GGA-PBEsol run on LaTaO4(010) slab (Cmc21, no. 36), 22.0-Å-thick slab finished: average nearest-neighbor distance ⟨d_NN⟩ = 2.020 angstrom, slab thickness between the outermost nuclei = 20.32 angstrom, shortest nearest-neighbor distance = 1.874 angstrom